Calculated properties

Compound	Symmetry	Case	Theory	Remark	Result
rhombohedral GaAlNP(11-20) surface	R3m	3.5 Å thin film	GGA-PBE	-	E_vac − E_VBM 5.84 eV
CdSnSb2	P3m1	-	GGA-PBEsol	-	lowest optical-branch frequency at the BZ center (negative for an imaginary mode) 23.07 cm-1
hexagonal Au2CdInSn	P-6m2	point defect Ag_In (site 2 of 2), Ag doping level: 25%	GGA-PBEsol	-	density of states within about 0.4 eV of the Fermi energy 0.385 states/eV per atom
hexagonal CoPd(11-20) surface	P-6m2	7.9 Å thin film	GGA-PBE	doubtful: it includes the strain energy of another functional's geometry	surface energy per unit area 1.87 J m-2
monoclinic Pt2PdNiSi4	Pm	point defect Fe_Ni, site fraction 1/4	RPBE	doubtful: it includes the strain energy of another functional's geometry	energy of substitution 0.11 eV
monoclinic HfZrSe2Te2	C2/m	-	PBE+D3(BJ)	-	cell volume per atom 26.7 Å³ per atom
tetragonal CuZnAl4	I422	-	GGA-PBEsol	-	theoretical Eg 0.00 eV
rhombohedral ordered GaSe0.5S0.5	R3m	-	HSE06@PBE	-	theoretical Eg 1.87 eV